Computed values

gaseous SiMe3(OCH2CF3), name: trimethyl(2,2,2-trifluoroethoxy)silane; G0W0@ωB97X-D3(BJ)//ωB97X-D3(BJ) (remark: not checked against measurements); binding energy of occupied level 18 (counted from the highest, with levels of like energy grouped): 20.2 eV; binding energy of occupied level 19 (counted from the highest, with levels of like energy grouped): 22.3 eV; binding energy of occupied level 20 (counted from the highest, with levels of like energy grouped): 22.3 eV; binding energy of occupied level 21 (counted from the highest, with levels of like energy grouped): 23.2 eV; binding energy of occupied level 22 (counted from the highest, with levels of like energy grouped): 25.0 eV; binding energy of occupied level 23 (counted from the highest, with levels of like energy grouped): 31.7 eV